First-principles data

When the In$_\text{B}$ defect in zinc-blende BP (F-43m, no. 216) (charge state q = 0) is calculated with DFT-r2SCAN, the In off-site displacement Δr is 0.00 Å.
We ran DFT-r2SCAN on In on C's site in 3C-SiC (F-43m) (charge +2, 3 unpaired electrons) and found that its In off-site displacement Δr is 0.00 Å.
We ran DFT-r2SCAN on the In$_\text{Al}$ defect in zinc-blende AlAs (charge state q = 0) and found that its In off-site displacement Δr is 0.00 Å.
When the In$_\text{Ga}$ defect in β-Ga$_2$O$_3$ (C2/m, no. 12) (octahedral Ga site, neutral charge state) is calculated with DFT-r2SCAN, the In off-site displacement Δr is 0.04 Å.